crystal & symmetry & functional & remark & mixing energy relative to Nb3In and Nb3Bi in the Pm-3n structure [meV atom⁻¹] \\
\hline
Nb6InBi & Pm-3 & LDA (VWN) & doubtful: it includes the strain energy of another functional's geometry & 10.04 \\